| compound | space group | method | remark | result |
|---|---|---|---|---|
| ZrV2Se4Te2 | P3m1 | SevenNet-l3i5 (machine-learned potential) | doubtful: it includes the strain energy of another functional's geometry | formation energy per atom -0.70 eV per atom |
| VInCd2As4 | I-4 | HSE03 | - | V/N 26.4 Å³ per atom |